DFT results

Task: estimate the r2SCAN result for a (110)-oriented CdBeSe$_2$ surface (space group I$\bar{4}$2d) (6.0 Å thick layer).
Answer: E$_{vac}$ − E$_{VBM}$ 6.2 eV